DFT results

At the LDA against the same mixture level, K₈Li₈Cd₃S₁₁ (space group I-4m2, No. 119) (compare: mixture) shows a LDA energy relative to the mixture of competing phases of 36 meV per atom.
According to LDA against the same mixture, CaSi(OH)₆ (space group R3, No. 146) (compare: mixture) has a LDA energy relative to the mixture of competing phases of 69 meV per atom.
According to LDA against the same mixture relaxed again, Cs3SrBr5 (space group C2/c) (compare: mixture) has a LDA energy relative to the mixture of competing phases of 24 meV per atom.
At the LDA against the same mixture level, LiMgSbO₄ (space group C2/m, No. 12) (compare: mixture) shows a LDA energy relative to the mixture of competing phases of 32 meV per atom.
According to LDA against the same mixture, RhIr3S6 (space group R3) (compare: mixture) has a LDA energy relative to the mixture of competing phases of 12 meV per atom.
According to LDA against the same mixture, Ag3Mg8Al3S14 (space group P21) (compare: mixture) has a LDA energy relative to the mixture of competing phases of 55 meV per atom.
According to LDA against the same mixture, MoCoB (space group Pnma, No. 62) (compare: mixture) has a LDA energy relative to the mixture of competing phases of -58 meV per atom.
According to LDA against the same mixture, hexagonal Al₄SiC₄ (compare: mixture) has a LDA energy relative to the mixture of competing phases of 48 meV per atom.